{"formula": "WSi₂", "case": "[33̄1] step on the (110) surface, C11b structure, unreconstructed, one layer high, from the vicinal (2 1 -3) surface with terraces 3.4 Å wide", "xc": "r2SCAN+rVV10 on rescaled PBEsol geometries", "remark": "this method missed its lab check", "energy to form one repeat length of step edge [meV]": 1389, "step energy per unit length [meV/Å]": 177.1}
{"formula": "Cu", "sg": "Fm-3m", "case": "step along [010] on the (100) surface, unreconstructed, one layer high, from the vicinal (401) surface with terraces 7.1 Å wide", "xc": "LDA on rescaled PBEsol geometries", "remark": "the same calculation in r2SCAN+rVV10 missed its lab check", "energy to form one repeat length of step edge [meV]": 333, "step energy per unit length [meV/Å]": 94.5}
{"formula": "Mo", "sg": "Im3̄m", "case": "[11̄0] step on the (110) surface, unreconstructed, one layer high, from the vicinal (9 9 -2) surface with terraces 14.1 Å wide", "xc": "DFT-PBEsol", "remark": "the same calculation in r2SCAN+rVV10 missed its lab check", "energy to form one repeat length of step edge [meV]": 813, "step energy per unit length [meV/Å]": 183.7}
{"formula": "Al", "sg": "Fm3̄m", "case": "[011] step on the (100) surface, unreconstructed, one layer high, from the vicinal (3 -1 1) surface with terraces 4.3 Å wide", "xc": "DFT-PBEsol", "remark": "the same calculation in r2SCAN+rVV10 missed its lab check; not converged with the slab's thickness or the k-mesh", "energy to form one repeat length of step edge [meV]": 131, "step energy per unit length [meV/Å]": 45.9}
{"formula": "Ru", "sg": "P6₃/mmc", "case": "[0001] step on the (101̄0) surface, unreconstructed, terrace ending in a close pair of planes, one layer high, from the vicinal (2-1-10) surface with terraces 4.0 Å wide, lowest-energy edge termination in PBEsol, whose least coordinated atom is Ru with 7 neighbours", "xc": "DFT-PBEsol", "remark": "the same calculation in r2SCAN+rVV10 missed its lab check", "energy to form one repeat length of step edge [meV]": 1146, "step energy per unit length [meV/Å]": 270.5}
{"formula": "Ir", "sg": "Fm3̄m", "case": "[010] step on the (100) surface, unreconstructed, one layer high, from the vicinal (401) surface with terraces 7.7 Å wide", "xc": "LDA on rescaled PBEsol geometries", "remark": "the same calculation in r2SCAN+rVV10 missed its lab check", "energy to form one repeat length of step edge [meV]": 559, "step energy per unit length [meV/Å]": 146.1}
{"formula": "MoSi₂", "case": "[11̄0] step on the (110) surface, C11b structure, unreconstructed, one layer high, from the vicinal (2 2 -1) surface with terraces 15.6 Å wide, lowest-energy edge termination in PBEsol at midway chemical potentials, whose least coordinated atom is Si with 5 neighbours, with 1 more Si atom per period than the crystal and its terraces would have", "xc": "r2SCAN+rVV10 on rescaled PBEsol geometries", "remark": "this method missed its lab check", "step formation energy per period at chemical potentials midway between the elemental limits [meV]": 285, "step formation energy β per unit length (chemical potentials halfway between the elemental limits) [meV/Å]": 63.0, "molybdenum-rich step-edge formation energy per repeat (μ_Mo at its pure-element value) [meV]": 653, "silicon-rich step-edge formation energy per repeat (μ_Si at its pure-element value) [meV]": -82}
{"formula": "NiSi₂", "case": "[112̄]-oriented open step edge on the (111) face, fluorite structure, unreconstructed, terrace ending in a whole Si-Ni-Si layer, one layer high, from the vicinal (021) surface with terraces 3.8 Å wide, third lowest-energy edge termination in PBEsol at midway chemical potentials, whose least coordinated atom is Si with 4 neighbours, stoichiometric", "xc": "LDA on rescaled PBEsol geometries", "remark": "the same calculation in r2SCAN+rVV10 missed its lab check", "energy to form one repeat length of step edge [meV]": 1569, "step energy per unit length [meV/Å]": 238.8}
{"formula": "NiAl", "sg": "Pm3̄m", "case": "ledge along [011] on the (100) surface terminated by the Al layer, unreconstructed, one layer high, from the vicinal (3 -1 1) surface with terraces 6.1 Å wide, lowest-energy edge termination in PBEsol at midway chemical potentials, whose least coordinated atom is Al with 7 neighbours, with 1 fewer Al atom per period than the crystal and its terraces would have", "xc": "LDA on rescaled PBEsol geometries", "remark": "the same calculation in r2SCAN+rVV10 missed its lab check", "step formation energy per period at chemical potentials midway between the elemental limits [meV]": 487, "step formation energy β per unit length (chemical potentials halfway between the elemental limits) [meV/Å]": 121.3, "nickel-rich step-edge formation energy per repeat (μ_Ni at its pure-element value) [meV]": -223, "aluminum-rich step-edge formation energy per repeat (μ_Al at its pure-element value) [meV]": 1196}
{"formula": "Co", "sg": "P6₃/mmc", "case": "[11̄00]-oriented open step edge on the (0001) face, unreconstructed, one layer high, from the vicinal (1 1 -2 10) surface with terraces 6.1 Å wide, mean of two alternating steps", "xc": "DFT-PBEsol", "remark": "the same calculation in r2SCAN+rVV10 missed its lab check", "energy to form one repeat length of step edge [meV]": 912, "step energy per unit length [meV/Å]": 214.6}
{"formula": "Rh", "sg": "Fm3̄m", "case": "[010] step on the (100) surface, unreconstructed, one layer high, from the vicinal (301) surface with terraces 5.7 Å wide", "xc": "r2SCAN+rVV10 on rescaled PBEsol geometries", "remark": "this method missed its lab check", "energy to form one repeat length of step edge [meV]": 456, "step energy per unit length [meV/Å]": 120.1}
{"formula": "Al₃Sc", "case": "close-packed B-type step (triangular microfacet) on the (111) surface, L12 structure, unreconstructed, one layer high, from the vicinal (332) surface with terraces 13.3 Å wide, lowest-energy edge termination in PBEsol at midway chemical potentials, whose least coordinated atom is Al with 7 neighbours, with 0.33 fewer Sc atoms per period than the crystal and its terraces would have", "xc": "r2SCAN+rVV10 on rescaled PBEsol geometries", "remark": "this method missed its lab check", "step formation energy per period at chemical potentials midway between the elemental limits [meV]": 636, "step formation energy β per unit length (chemical potentials halfway between the elemental limits) [meV/Å]": 110.3, "aluminum-rich step-edge formation energy per repeat (μ_Al at its pure-element value) [meV]": 311, "scandium-rich step-edge formation energy per repeat (μ_Sc at its pure-element value) [meV]": 962}
{"formula": "RuAl", "sg": "Pm3̄m", "case": "ledge along [010] on the (100) surface terminated by the Al layer, unreconstructed, one layer high, from the vicinal (501) surface with terraces 14.9 Å wide, lowest-energy edge termination in PBEsol at midway chemical potentials, whose least coordinated atom is Al with 6 neighbours, with 0.5 more Al atoms per period than the crystal and its terraces would have", "xc": "LDA on rescaled PBEsol geometries", "remark": "the same calculation in r2SCAN+rVV10 missed its lab check", "step formation energy per period at chemical potentials midway between the elemental limits [meV]": 934, "step formation energy β per unit length (chemical potentials halfway between the elemental limits) [meV/Å]": 315.4, "ruthenium-rich step-edge formation energy per repeat (μ_Ru at its pure-element value) [meV]": 1248, "aluminum-rich step-edge formation energy per repeat (μ_Al at its pure-element value) [meV]": 620}
{"formula": "W", "sg": "Im3̄m", "case": "[001] step on the (110) surface, unreconstructed, one layer high, from the vicinal (750) surface with terraces 13.4 Å wide", "xc": "RPBE on rescaled PBEsol geometries", "remark": "the same calculation in r2SCAN+rVV10 missed its lab check", "energy to form one repeat length of step edge [meV]": 853, "step energy per unit length [meV/Å]": 266.8}
{"formula": "TiN", "sg": "Fm-3m", "case": "A step (close-packed, with a square microfacet) on the N-ended (111) surface, unreconstructed, one layer high, from the vicinal (113) surface with terraces 4.3 Å wide, lowest-energy edge termination in PBEsol at midway chemical potentials, whose least coordinated atom is N with 3 neighbours, with 0.33 fewer N atoms per period than the crystal and its terraces would have", "xc": "LDA on rescaled PBEsol geometries", "remark": "the same calculation in r2SCAN+rVV10 missed its lab check; the unreconstructed terrace may be unstable against steps", "step formation energy per period at chemical potentials midway between the elemental limits [meV]": -671, "step formation energy β per unit length (chemical potentials halfway between the elemental limits) [meV/Å]": -227.0, "titanium-rich step-edge formation energy per repeat (μ_Ti at its pure-element value) [meV]": -1397, "nitrogen-rich step-edge formation energy per repeat (μ_N at its pure-element value) [meV]": 55}
{"formula": "Ag", "sg": "Fm-3m", "case": "step along [1-10] on the (110) surface, unreconstructed, one layer high, from the vicinal (7 7 -1) surface with terraces 14.2 Å wide", "xc": "DFT-PBEsol", "remark": "the same calculation in r2SCAN+rVV10 missed its lab check; not converged with the slab's thickness or the k-mesh; the unreconstructed terrace may be unstable against steps", "energy to form one repeat length of step edge [meV]": -17, "step energy per unit length [meV/Å]": -6.0}